Simulation summary

Ca2MgPt2Ge3 (space group Cm) was studied in r2SCAN, where its CIELAB lightness L* equals 75, its CIELAB a* equals 0.00, its colour coordinate b* equals 1 and its chroma C* equals 1.
Mg3Rh2Ag (space group P4/mmm) was studied in r2SCAN, where its CIELAB lightness L* equals 83, its CIELAB a* equals 2, its colour coordinate b* equals 6 and its chroma C* equals 7.
Ba2MgPtAu (space group P4/nmm) was studied in r2SCAN, where its CIELAB lightness L* equals 73, its CIELAB a* equals -4, its colour coordinate b* equals 3 and its chroma C* equals 5.
BiCoPtO6 (space group P-31c) was studied in r2SCAN+U, where its CIELAB lightness L* equals 47, its CIELAB a* equals 0.00, its colour coordinate b* equals -10 and its chroma C* equals 10.
La2RhZn2 (space group C2/m) was studied in r2SCAN, where its CIELAB lightness L* equals 77, its CIELAB a* equals 6, its colour coordinate b* equals 1 and its chroma C* equals 6.
Within r2SCAN+rVV10, Tl2PdSe2 (space group Pbam) is found to have a CIELAB lightness L* of 71, a CIELAB a* of 3, a colour coordinate b* of 2 and a chroma C* of 4.
Within r2SCAN, Mg5Rh (space group C2/m) is found to have a CIELAB lightness L* of 85, a CIELAB a* of -1, a colour coordinate b* of -3 and a chroma C* of 3.
Pd3Pt2In2 (space group C2/m) was studied in r2SCAN, where its CIELAB lightness L* equals 80, its CIELAB a* equals 1, its colour coordinate b* equals 5 and its chroma C* equals 5.
Within r2SCAN, ZrPtZn3 (space group P21/m) is found to have a CIELAB lightness L* of 77, a CIELAB a* of 2, a colour coordinate b* of 4 and a chroma C* of 5.
Within r2SCAN, Ba2C (space group P4/mmm) is found to have a CIELAB lightness L* of 66, a CIELAB a* of 7, a colour coordinate b* of 8 and a chroma C* of 11.
TiCoNiSi (space group F-43m) was studied in r2SCAN, where its CIELAB lightness L* equals 70, its CIELAB a* equals -1, its colour coordinate b* equals -5 and its chroma C* equals 5.
Within r2SCAN, V4Mo3Pd (space group P4/mmm) is found to have a CIELAB lightness L* of 84, a CIELAB a* of 0.00, a colour coordinate b* of 2 and a chroma C* of 2.
MgIn4Sn3 (space group Immm) was studied in r2SCAN, where its CIELAB lightness L* equals 94, its CIELAB a* equals 0.00, its colour coordinate b* equals 0.00 and its chroma C* equals 0.00.
PdAg2Au (space group F-43m) was studied in r2SCAN, where its CIELAB lightness L* equals 79, its CIELAB a* equals 3, its colour coordinate b* equals 1 and its chroma C* equals 4.
Mg4RhAu3 (space group P4/mmm) was studied in r2SCAN, where its CIELAB lightness L* equals 90, its CIELAB a* equals 1, its colour coordinate b* equals 1 and its chroma C* equals 2.
Within r2SCAN, BaMg9In3 (space group C2/m) is found to have a CIELAB lightness L* of 90, a CIELAB a* of 0.00, a colour coordinate b* of 0.00 and a chroma C* of 0.00.
CaMg2In8 (space group C2/m) was studied in r2SCAN, where its CIELAB lightness L* equals 93, its CIELAB a* equals 0.00, its colour coordinate b* equals 0.00 and its chroma C* equals 0.00.
Within r2SCAN, Ba2Pd4AgSb3 (space group P-4m2) is found to have a CIELAB lightness L* of 72, a CIELAB a* of 3, a colour coordinate b* of 11 and a chroma C* of 12.
Within r2SCAN, MgPd2PtB (space group P4/mmm) is found to have a CIELAB lightness L* of 84, a CIELAB a* of -4, a colour coordinate b* of 9 and a chroma C* of 10.
Y2NiPtSi4 (space group Amm2) was studied in r2SCAN, where its CIELAB lightness L* equals 75, its CIELAB a* equals 0.00, its colour coordinate b* equals 4 and its chroma C* equals 4.
La4ScAg (space group P4/mmm) was studied in r2SCAN, where its CIELAB lightness L* equals 84, its CIELAB a* equals 0.00, its colour coordinate b* equals 2 and its chroma C* equals 2.
Within r2SCAN+rVV10, Cs2Gd2Bi2S (space group I4/mmm) is found to have a CIELAB lightness L* of 64, a CIELAB a* of -7, a colour coordinate b* of 2 and a chroma C* of 7.
Within r2SCAN, ScTa3C4 (space group Cmmm) is found to have a CIELAB lightness L* of 62, a CIELAB a* of 3, a colour coordinate b* of -8 and a chroma C* of 8.
CeIr2B2C (space group I4/mmm) was studied in r2SCAN, where its CIELAB lightness L* equals 77, its CIELAB a* equals 0.00, its colour coordinate b* equals 3 and its chroma C* equals 3.